Simulation summary

orthorhombic MgVF4 (No. 65) was studied in r²SCAN+U shifted to the HSE06 gap, where its refractive index na at 589 nm equals 1.46, its refractive index along the b axis at 589 nm equals 1.47 and its refractive index nc at 589 nm equals 1.50.

Within r²SCAN shifted to the HSE06 gap, orthorhombic ScAsS (No. 62) is found to have a refractive index na at 589 nm of 4.40, a refractive index along the b axis at 589 nm of 5.08 and a refractive index nc at 589 nm of 3.69.

orthorhombic Ag2MnSnSe4 (No. 31) was studied in r²SCAN+rVV10 shifted to the HSE06 gap, where its refractive index na at 589 nm equals 2.58, its refractive index along the b axis at 589 nm equals 2.76 and its refractive index nc at 589 nm equals 2.97.

C11H9N3O2S (P21) was studied in r²SCAN+rVV10 shifted to the HSE06 gap, where its refractive index (589 nm, 33° from c) equals 1.35, its refractive index along the b axis at 589 nm equals 1.79 and its real part of the refractive index at 589 nm with the electric field 30° off the a axis equals 2.37.

Na3AsBr6 (P21/c) was studied in r²SCAN+rVV10 shifted to the HSE06 gap, where its real part of the refractive index at 589 nm with the electric field 5° off the a axis equals 2.20, its refractive index along the b axis at 589 nm equals 2.22 and its principal refractive index at 589 nm (axis nearly normal to the ab plane) equals 2.22.

Within r²SCAN+U shifted to the HSE06 gap, monoclinic Sr2FeSbO6 (No. 12) is found to have a refractive index at 589 nm for light polarized at 59° to b of 2.07, a refractive index at 589 nm for light polarized at 43° to b of 2.07 and a refractive index (589 nm, 27° from c) of 2.09.

Within r²SCAN+rVV10 shifted to the HSE06 gap, monoclinic Tl2SbBr5 (No. 5) is found to have a real part of the refractive index at 589 nm with the electric field 8° off the a axis of 2.28, a principal refractive index at 589 nm (axis nearly normal to the ab plane) of 2.43 and a refractive index along the b axis at 589 nm of 3.41.

Within r²SCAN+rVV10 shifted to the HSE06 gap, monoclinic Cs2CaHg2Se4 (No. 12) is found to have a refractive index nc at 589 nm of 2.58, a refractive index along a* (λ = 589 nm) of 2.82 and a refractive index along the b axis at 589 nm of 2.87.